At the r2SCAN level, an O atom (bonded to 1 In and 2 Ga at 1.81 to 2.20 Å) (the lower in coupling of 2 such) in amorphous oxide of In and Ga in the atomic ratio 1:2 (sample 6, generated by quenching, no defect introduced) (remark: such values missed their lab check; a learned potential made the glass) shows a nuclear quadrupole coupling constant C_Q of ¹⁷O of 5.08 MHz and an electric field gradient asymmetry parameter of 0.89.
At the LAK on r2SCAN geometries level, an O atom (bonded to 1 In, 1 Ga and 1 Zn; 3.77 Å from the defect) at an O vacancy holding two H (charge 0; as two H on metals; the missing O was bonded to 1 In and 3 Zn; nearest metals Zn at 1.8 Å, In at 1.9 Å, Zn at 2.0 Å, Zn at 3.2 Å and Zn at 3.2 Å) in InGaZnO4 (amorphous, low density, 4.75 g/cm³) (remark: such values missed their lab check; a learned potential made the glass; includes a lasting rearrangement of the glass) shows a nuclear quadrupole coupling constant C_Q of ¹⁷O of 3.56 MHz.